Simulation summary

r2SCAN meta-GGA predicts that hexagonal Mo3TaS8 in P-6m2 (ε_biax = +1.5% in the (0001) plane) has a N(E) within ~0.4 eV of EF of 0.172 states/eV per atom.
DFT (PBEsol) predicts that monoclinic Ti6ZrN7 in C2/m (ε_biax = -0.75% in the (001) plane) has a N(E) within ~0.4 eV of EF of 0.398 states/eV per atom, a ΔE vs. the undeformed cell of 2.277 meV per atom and an avg. in-plane stress (+ = tension) of -4.795 GPa.
rev-vdW-DF2 gives GaB5N5As in P3m1 a N(E) within ~0.4 eV of EF of 0.284 states/eV per atom.
DFT (PBEsol) predicts that tetragonal Pt5CoFe6 in P4/mmm has a N(E) within ~0.4 eV of EF of 0.816 states/eV per atom, a near-EF spin polarization of -40.72 % and a maximum atom-resolved spin moment of 2.867 μB.
DFT-LDA predicts that trigonal Ni4Co3Ge4 in P3m1 (+1% (11-20) biaxial strain, out-of-plane dimension fixed) has a N(E) within ~0.4 eV of EF of 0.867 states/eV per atom.
vdW-DF-C09 gives trigonal Nb2S3Se in P-3m1 (P-3m1 configuration, 5% heteroatomic pairs) (remark: doubtful) a N(E) within ~0.4 eV of EF of 0.691 states/eV per atom.
DFT-LDA gives hexagonal MoWV2S8 in P-6m2 (ε_biax = -3% in the (0001) plane) a N(E) within ~0.4 eV of EF of 0.391 states/eV per atom and a maximum atom-resolved spin moment of 0.000 μB.
revPBE predicts that orthorhombic Ti3WO8 in Cmmm (remark: doubtful) has a N(E) within ~0.4 eV of EF of 0.501 states/eV per atom and a near-EF spin polarization of 23.24 %.